Calculated properties

Within r²SCAN+D3(BJ), BrClV in P3m1 (remark: not the ground state) is found to have a formation energy per atom of -1.57 eV atom⁻¹.
SrCdH2O2F2 in Pm was studied in SevenNet-0 (machine-learned potential), where its formation energy per atom equals -2.08 eV atom⁻¹.
Within WC, AgCsH3 in I4/mmm (remark: doubtful: it includes the strain energy of another functional's geometry) is found to have a formation energy per atom of -0.02 eV atom⁻¹.
Within HSE06, CaAuSb in P63mc (remark: doubtful: it includes the strain energy of another functional's geometry) is found to have a formation energy per atom of -0.88 eV atom⁻¹.
InSc3Se6Tl2 in C2/m was studied in r2SCAN, where its formation energy per atom equals -1.43 eV atom⁻¹.
Within r2SCAN, B4HfY in Immm is found to have a formation energy per atom of -0.82 eV atom⁻¹.
Within MACE-MPA-0 (machine-learned potential), Li5PSe in P4/mmm is found to have a formation energy per atom of -0.88 eV atom⁻¹.
Within rSCAN, CdHf3N4 in Pm-3m is found to have a formation energy per atom of -1.43 eV atom⁻¹.
Within r²SCAN+rVV10+SOC, C2V2Zr in R-3m is found to have a formation energy per atom of -0.66 eV atom⁻¹.
Within r²SCAN+rVV10, SrZnPd2Ga in I-4m2 is found to have a formation energy per atom of -0.61 eV atom⁻¹.
CNbRuZr in P6_3mc was studied in LDA, where its formation energy per atom equals -0.46 eV atom⁻¹.
TiCr3Al2 in P4/mmm was studied in PBEsol, where its formation energy per atom equals 0.05 eV atom⁻¹.
BrClCs2I2Mg in Immm was studied in LDA, where its formation energy per atom equals -1.90 eV atom⁻¹.
Within PET-MAD-S 1.6 (machine-learned potential), Ga5B3Sb8 in R3m is found to have a formation energy per atom of 0.12 eV atom⁻¹.
Sr2GaTaO6 (strontium gallium tantalate) in C2/m was studied in MACE-MPA-0 (machine-learned potential), where its formation energy per atom equals -2.92 eV atom⁻¹.
C2SiZr in R3m was studied in PBEsol, where its formation energy per atom equals 0.03 eV atom⁻¹.